Simulation summary

An O atom (bonded to 1 In, 1 Ga and 1 Zn; 3.53 Å from the defect) at an O vacancy holding two H (charge +2; as one H on metal and a hydroxyl; the missing O was bonded to 1 In, 1 Ga and 2 Zn; nearest metals Zn at 1.9 Å, Zn at 2.0 Å, Ga at 2.2 Å, In at 2.4 Å and Ga at 3.5 Å) in amorphous indium gallium zinc oxide with an atomic ratio of In:Ga:Zn = 1:4:1 was studied in LAK on r2SCAN geometries (remark: such values missed their lab check; a learned potential made the glass; the structure isn't a minimum in HSE06), where its oxygen-17 quadrupolar coupling C_Q equals 5.20 MHz.
Gd on Mo's site in 2H-MoTe2 [P63/mmc] (in the growth that favours it most, with chemical potentials relative to the elements of -3.91 eV for Gd and -0.55 eV for Mo) was studied in r2SCAN+rVV10 with HSE06 band edges (remark: the defect may not keep this charge in a larger cell; the guest's 4f shell is frozen; not checked against measurements), where its formation energy at the VBM for charge state +1 equals 3.08 eV.
Within LDA, B3-type ZnS with Cd at 41.7% cation-site occupancy (no applied stress, one SQS realization with cell contents Zn₂₈Cd₂₀S₄₈) (remark: not checked against measurements) is found to have a unit-cell parameter a of 5.484 Å.
A surface Cu atom (bonded to 9 Cu, and to Br of the adsorbate; level with the adsorbate-free surface's top heavy atom; one of 9 alike) beside reacted SbBr3 (split into Sb (on Cu) and 3 × Br (on Cu)) on clean (111) surface of copper (surface coverage 1.14 nm⁻²) was studied in r2SCAN+rVV10 (remark: other products may be lower), where its lower end of the Cu–Cu bond-length range equals 2.44 Å, its length of the longest copper–copper bond equals 2.56 Å and its bond length between surface Cu and adsorbate Br equals 2.50 Å.
C_O in MgZnO₂ [Pmc2₁, #26] (ordered alloy structure, 2a position with a local environment of 2 Mg and 2 Zn, site–neighbour distances averaging 1.98 Å) was studied in DD-RSH-CAM, where its upper limit of the stable charge-state range equals 6 e and its q_min (lowest stable charge state) equals -1 e.
Within PBE0-D3(BJ)/SMD//B3LYP-D4, the aqueous reaction of the OH⁻ ion with Zr(OH)₃-NHZr(OH)₃ (a model cluster for the oxidised surface of zirconium nitride) that breaks the Zr–N bond (hydrolysis reaction, 3 additional explicit waters, etchant concentration 1 mol/L) (remark: this method missed its lab check; the metal has fewer neighbors than in many solids, so may react far more easily than its film; the metal may hold too few waters; ωB97M-V's barriers on metals are below measured ones; forms with a further bridge, which can be much lower, were left out) is found to have a ΔG‡ at 25 °C (maximum rise in G from the reactants or any prior minimum) of 50.5 kJ mol⁻¹ and a log10(k_Eyring/s⁻¹) per bond at 25 °C with 1 mol/L etchant of 4.0.
A C atom (bonded to H and 2 C, and to 2 Co of the surface; one of 2 alike) of intact adsorbed RuCp2 on clean (0001) surface of cobalt (surface coverage 1.19 nm⁻²) was studied in PBEsol ΔSCF on r2SCAN+rVV10 geometries (remark: not checked against measurements; partly dissociated, with a bond stretched by over 18%; at best metastable, as a reacted form is lower), where its work-function-corrected C 1s BE shift (adsorbate-free surface Φ added) relative to C bonded to H, 2 C and Ru in gas-phase Ru(C5H5)2 equals -0.69 eV.
Within r2SCAN on r2SCAN+rVV10 geometries, the reaction Al-O + H2O → Al-OH + H-O of one molecule with one Al-O bond in amorphous phase of LaAlO₃ (at one 1.71 Å bond between the attacked Al (bonded to 4 O) and the leaving O (bonded to 1 Al and 2 La, at 128° and 130° to the bond), selected for its low transition state) (remark: not checked against measurements; a learned potential made the glass; other bonds change too; the search is unsure in glasses with a metal; includes a lasting rearrangement of the glass) is found to have an E(pre-reaction complex) − E(empty glass) − E(free molecule) of -0.05 eV.
The Ge_Zr–Oᵢ pair in monoclinic ZrO₂ [P2₁/c, #14] (charge +1, spin 1/2, about C1 symmetry, nucleus: Zr with 8 O at 2.07 to 2.83 Å, 2.21 Å from the atom with the most spin) was studied in PBEsol on HSE06 geometries (remark: the isotropic part is numerically unsure by about 3 MHz; the isotropic part lacks core polarization), where its isotropic hyperfine parameter a for zirconium-91 equals -1.19 MHz.
Vacancy-mediated Co diffusion in Ni₂Al₃ [P3̄m1, #164] (occupying the Ni lattice site, associated with a missing Ni atom) was studied in PBEsol on r2SCAN geometries (remark: the same calculation in r2SCAN missed its lab check), where its diffusion activation energy at constant vacancy concentration equals 2.75 eV.
Within r2SCAN, P-site-doped BP (F-43m) with 6.7×10²⁰ O atoms per cm³ (1.56% of that sublattice) (ordered neutral dopants, r2SCAN lattice parameters of the pristine host, site symmetry 3m, spin-orbit coupling neglected) (remark: not checked against measurements) is found to have an impurity scattering potential for electrons (rms matrix element times cell volume) at q = 0.69 Å⁻¹ and 0.04 eV from the conduction band edge of 100 eV Å³.
perovskite SrTiO3 with 1 Nd for Sr and 1 Al for Ti in 8 formula units (one quasi-random cell, stress-free, space group P1, pseudocubic axes a ≤ b ≤ c, single domain at 0 K and fixed strain) was studied in r2SCAN+rVV10 with PBEsol's Born charges and ε∞ (remark: this method missed its lab check; the cell is polar, so this may be a frozen ferroelectric's response; omits the quantum motion that keeps real SrTiO3 non-polar), where its large-signal permittivity along a over ±1 MV/cm equals 137, its a-axis polarisation induced by a field of 1 MV/cm in the less polarisable sense equals 10.58 μC/cm2, its capacitive energy density at an a-axis electric field of 1 MV/cm with the stiffer polarity equals 4.49 J/cm³, its field-induced polarization along a at 1 MV/cm (softer sense) equals 13.57 μC/cm2 and its a-axis stored energy density U at 1 MV/cm for the softer polarity equals 5.34 J/cm³.
One Kr atom in amorphous phase of MgSiO₃ (at one cell's bottleneck, in a ring of 3 Mg, 3 Si and 6 O atoms, centred 1.19 Å from the nearest atom of the undisturbed glass, closest contact Kr to Mg 2.59 Å) was studied in r2SCAN on r2SCAN+rVV10 geometries (remark: not checked against measurements; a learned potential made the glass; bonds of the glass change; a lower path may be missing), where its activation energy for permeation, from the gas phase to the top of the easiest path through the glass equals 4.51 eV and its energy barrier for diffusion along the easiest path through the glass (highest point minus lowest-energy site) equals 3.83 eV.
a 6-atom Ti cluster on monolayer MoS2 (lowest form found, unreacted with the surface) was studied in rev-vdW-DF2 (remark: the same calculation in r2SCAN+rVV10 missed its lab check; the intact adatom is only metastable; rests on an intact structure that is metastable against reacting with the surface), where its cluster binding energy per atom vs. separated adatoms on the surface (positive = bound) equals 1.25 eV and its detachment energy of one atom to an isolated adatom equals 1.34 eV.
Se on Si's site at the Frank partial of interstitial type in Si [Fd-3m] (Burgers vector 1/3⟨111⟩, line along ⟨110⟩, fault plane (111), core structure: 5/7 ring, with every atom fourfold, one defect per 15.4 Å of line) was studied in r2SCAN (remark: this method missed its lab check), where its E_b to the dislocation (E_b > 0 attractive), E_F − E_VBM = 0.16 eV equals 1.03 eV and its E_b to the dislocation (E_b > 0 attractive), E_F − E_VBM = 0.42 eV equals 1.36 eV.
Within G0W0@ωB97X-D3(BJ)//ωB97X-D3(BJ), gaseous CrO2(OH)2 (name: dihydroxodioxochromium) (remark: not checked against measurements) is found to have an ionization energy of occupied level 1, counted from the highest, degenerate levels grouped of 12.0 eV, an ionization energy of occupied level 2, counted from the highest, degenerate levels grouped of 13.0 eV, an ionization energy of occupied level 3, counted from the highest, degenerate levels grouped of 13.2 eV, an ionization energy of occupied level 4, counted from the highest, degenerate levels grouped of 14.4 eV, an ionization energy of occupied level 5, counted from the highest, degenerate levels grouped of 14.8 eV and an ionization energy of occupied level 6, counted from the highest, degenerate levels grouped of 15.3 eV.